First-principles data

Q: What does PET-OMat-S (machine-learned potential) give for AlZnAsTe in R3m?
A: The Voigt–Reuss–Hill shear modulus is 29.42 GPa, the polycrystalline Young's modulus (Hill) is 74.54 GPa, the c11 is 98.39 GPa, the c12 is 31.94 GPa, the c13 is 27.96 GPa and the c33 is 107.1 GPa.

Q: What does DFT (r2SCAN) give for SnNa2BaS2Se2 in C2?
A: The conduction-band effective mass is 0.36 m₀.

Task: estimate the optB88-vdW result for Ru2ZrHfSb2 in P-4m2.
Answer: cell volume per atom 21.4 Å^3/atom

Q: What does hybrid DFT (HSE06) give for YB in R-3m?
A: The calculated energy gap is 0.00 eV.